Computed values

[r²SCAN] monoclinic HfO2 (space group P21/c), C on O's site next to C on O's site, charge -2, on the O site with 4 Hf at 2.14 to 2.25 Å and the O site with 3 Hf at 2.04 to 2.14 Å: net Bader charge of one hafnium atom located 2.9 Å from the centre of the defect = 2.54 e, net Bader charge of one oxygen atom located 3.0 Å from the center of the defect, for the lower-valued of 2 kinds of site there = -1.35 e, q_Bader(O) for one atom 3.0 Å from the defect center (higher of 2 distinct values at this distance) = -1.29 e, net Bader charge of one oxygen atom located 3.2 Å from the centre of the defect = -1.29 e, net Bader charge of one oxygen atom located 3.3 Å from the centre of the defect = -1.35 e, O Bader charge averaged over 2 atoms located 3.4 Å from the center of the defect = -1.31 e
[r2SCAN on r2SCAN+rVV10 geometries] bare (010) β-Ga₂O₃, Hf atom (in Cl3Hf; bonded to 3 Cl, and to 2 O of the surface) of the adsorbed product of the step HfCl4 → HfCl3* + Cl*, 0.73 nm⁻² coverage (remark: the surface is metastable, as it has a lower form; the product may have lower forms): ground-state partial charge on Hf from Bader analysis = 2.44 e, Bader charge of Hf with the core hole (hole charge included) = 2.50 e, Bader electron gain ΔN of the adsorbate in response to core ionization (overestimates the transferred charge) = 0.50
[r2SCAN on r2SCAN+rVV10 geometries] α-cristobalite SiO₂(101) surface with 4.9 single silanol groups per nm², Hf atom (in Cl2HfO; bonded to O and 2 Cl, and to 2 O of the surface) of the adsorbed product of the step O-HfCl3* + O → O-HfOCl2* + Cl (earlier: HfCl4 binds at O-H and loses Cl as HCl), 0.61 nm⁻² coverage (remark: the product may have lower forms): ground-state partial charge on Hf from Bader analysis = 2.49 e
[r2SCAN on r2SCAN+rVV10 geometries] clean AlN(10-10) surface, Hf atom (bonded to 4 Cl, and to 2 N of the surface) of intact adsorbed HfCl4, 1.08 nm⁻² coverage: ground-state partial charge on Hf from Bader analysis = 2.34 e
[r2SCAN on r2SCAN+rVV10 geometries] Si(100)-(2×1) with the dangling bond of every dimer atom saturated by one Cl, Hf atom (in C4H12HfO4; bonded to 4 O, and to 2 Cl of the surface) of reacted Hf(OMe)4 (turned into C4H12Cl2HfO4 (with Cl2 from the slab, on Si)), 0.85 nm⁻² coverage (remark: other products may be lower): ground-state partial charge on Hf from Bader analysis = 2.53 e, Bader charge of Hf with the core hole (hole charge included) = 2.62 e, Bader electron gain ΔN of the adsorbate in response to core ionization (overestimates the transferred charge) = 0.45
[r2SCAN on r2SCAN+rVV10 geometries] β-Si₃N₄(10-10) slab terminated by 4.5 NH₂ and 4.5 NH per square nanometer of surface, Hf atom (in Cl3Hf; bonded to 3 Cl, and to 2 N of the surface) of the adsorbed product of the step N-H* + HfCl4 → N-HfCl3* + HCl, 0.76 nm⁻² coverage (remark: the product may have lower forms; less sure, as electrons probably drifted into a level that the hole pulls down): Bader charge of Hf with the core hole (hole charge included) = 2.40 e, Bader electron gain ΔN of the adsorbate in response to core ionization (overestimates the transferred charge) = 0.49
[r²SCAN] Ru (space group P63/mmc), Hf on Ru's site at the I2 stacking fault on (0001): Bader charge of Hf at the site nearest the fault plane = 1.63 e, nearest-neighbour distance of Hf at the site closest to the fault plane = 2.74 Å, net atomic charge of Hf from Bader analysis, far from the fault = 1.61 e, nearest-neighbor distance of Hf far from the fault = 2.705 Å, relaxation volume Ω_rel in the bulk-like region distant from the fault = 6.3 Å3
[r²SCAN] TiN(111)/orthorhombic Hf₀.₅Zr₀.₅O₂/TiN(111) stack, Hf atom (bonded to 5 O at 2.03 to 2.24 Å; 2.9 Å into the orthorhombic Hf0.5Zr0.5O2 from the electrode's outer plane that the polarization points away from) in a stack (remark: one small model of the interface; the stack's own moments are left out): Bader partial charge q of hafnium (ground state) = 2.26 e, electron gain on the core-hole atom in bands within about 1 eV of the Fermi level = 0.56